DFT results

According to GGA-PBEsol, the coincidence interface of Si-terminated NiSi2(111) with Ta-terminated WC-type TaN(0001) (7:12 lattice match, 10.9° rotation, strains of -1% and -1% in TaN) (remark: not checked against measurements; an idealized interface) has a work of cleaving inside the NiSi2, leaving its interfacial layer attached of 2.26 J/m^2.

At the r²SCAN+rVV10 level, the coincidence interface of Si-terminated NiSi2(111) with O-terminated α-quartz SiO2(0001) (7:4 lattice match, 19.1° rotation, strains of 2.4% and 2.4% in SiO2) (remark: not checked against measurements; an idealized interface; a lower structure may exist; the partner has distorted; the bare oxygen-rich face may have a lower form) shows a work of cleaving inside the NiSi2, leaving its interfacial layer attached of 3.10 J/m^2.

At the r²SCAN+rVV10 level, the coincidence interface of Si-terminated NiSi2(111) with Ti-terminated TiN(111) (7:12 lattice match, 10.9° rotation, strains of -2.8% and -2.8% in TiN) (remark: not checked against measurements; an idealized interface) shows a work of cleaving inside the NiSi2, leaving its interfacial layer attached of 2.63 J/m^2.